First-principles data

NaTa3N4 [P-3m1] was studied in r²SCAN, where its density equals 11.55 g/cm³, its cohesive energy equals 6.57 eV/atom and its density of states at the Fermi level equals 0.039 per eV per atom.
Within r2SCAN+rVV10, monoclinic Sb<sub>2</sub>Se<sub>3</sub> [P2<sub>1</sub>/c] is found to have a density of 5.57 g/cm³, a decomposition energy ΔE<sub>d</sub> (compound minus competing phases) of 25 meV per atom and a cohesive energy of 3.00 eV/atom. Experiment gives Sb2Se3 (Pnma) a density of 5.81 g/cm³ (300 K) and a cohesive energy of 2.82 eV per atom (heats of formation).
Within r2SCAN+rVV10, tetragonal Cr<sub>2</sub>Ge<sub>3</sub>O<sub>12</sub> [I-4] is found to have a density of 3.21 g/cm³, a decomposition energy ΔE<sub>d</sub> (compound minus competing phases) of 121 meV per atom and a cohesive energy of 4.86 eV/atom.
Within r2SCAN+rVV10, monoclinic CdF<sub>2</sub>·H<sub>2</sub>O [P2<sub>1</sub>] is found to have a density of 4.50 g/cm³ and a cohesive energy of 3.54 eV/atom.
monoclinic AgPd<sub>7</sub>O<sub>12</sub> [P2/m] was studied in r²SCAN, where its density equals 7.49 g/cm³, its decomposition energy ΔE<sub>d</sub> (compound minus competing phases) equals 59 meV per atom, its cohesive energy equals 3.72 eV/atom and its density of states at the Fermi level equals 0.20 per eV per atom.
rhombohedral Ba<sub>2</sub>Zn(BO<sub>3</sub>)<sub>2</sub> [R-3m] was studied in r²SCAN, where its density equals 5.53 g/cm³, its decomposition energy ΔE<sub>d</sub> (compound minus competing phases) equals 22 meV per atom and its cohesive energy equals 5.90 eV/atom.
rhombohedral CaSnF<sub>6</sub> [R-3] was studied in r2SCAN+rVV10, where its density equals 3.78 g/cm³, its decomposition energy ΔE<sub>d</sub> (compound minus competing phases) equals -71 meV per atom and its cohesive energy equals 4.69 eV/atom.
Hf5In2B8 [P-6m2] was studied in r²SCAN, where its density equals 10.65 g/cm³, its decomposition energy ΔE<sub>d</sub> (compound minus competing phases) equals 23 meV per atom, its cohesive energy equals 6.63 eV/atom and its density of states at the Fermi level equals 0.21 per eV per atom.
rhombohedral Mg<sub>2</sub>SnI<sub>6</sub> [R3m] was studied in r2SCAN+rVV10, where its density equals 4.69 g/cm³, its decomposition energy ΔE<sub>d</sub> (compound minus competing phases) equals 12 meV per atom and its cohesive energy equals 2.73 eV/atom.
Within r²SCAN, hexagonal Mo<sub>2</sub>Tc<sub>2</sub>C<sub>3</sub> [P-6m2] is found to have a density of 9.35 g/cm³, a decomposition energy ΔE<sub>d</sub> (compound minus competing phases) of 12 meV per atom, a cohesive energy of 6.78 eV/atom and a density of states at the Fermi level of 0.25 per eV per atom.
Within r2SCAN+rVV10, Na2CuSbSe4 [I-42m] is found to have a density of 4.11 g/cm³, a decomposition energy ΔE<sub>d</sub> (compound minus competing phases) of 123 meV per atom and a cohesive energy of 3.05 eV/atom.
tetragonal CdIn<sub>2</sub>SnP<sub>4</sub> [I-42m] was studied in r2SCAN+rVV10, where its density equals 4.79 g/cm³, its decomposition energy ΔE<sub>d</sub> (compound minus competing phases) equals 0 meV per atom and its cohesive energy equals 3.29 eV/atom.
orthorhombic MoCoB<sub>4</sub> [Pmma] was studied in r²SCAN, where its density equals 6.37 g/cm³, its decomposition energy ΔE<sub>d</sub> (compound minus competing phases) equals 148 meV per atom, its cohesive energy equals 6.03 eV/atom and its density of states at the Fermi level equals 0.22 per eV per atom.
CaNi9Rh3Ge2As5 [Pm] was studied in r²SCAN, where its density equals 8.32 g/cm³, its decomposition energy ΔE<sub>d</sub> (compound minus competing phases) equals 108 meV per atom, its cohesive energy equals 4.47 eV/atom and its density of states at the Fermi level equals 0.67 per eV per atom.
orthorhombic VAlB<sub>4</sub> [Immm] was studied in r²SCAN, where its density equals 4.10 g/cm³, its decomposition energy ΔE<sub>d</sub> (compound minus competing phases) equals 23 meV per atom and its density of states at the Fermi level equals 0.21 per eV per atom.
tetragonal Na<sub>2</sub>CuSbS<sub>4</sub> [I-42m] was studied in r2SCAN+rVV10, where its density equals 3.12 g/cm³, its decomposition energy ΔE<sub>d</sub> (compound minus competing phases) equals 105 meV per atom and its cohesive energy equals 3.32 eV/atom.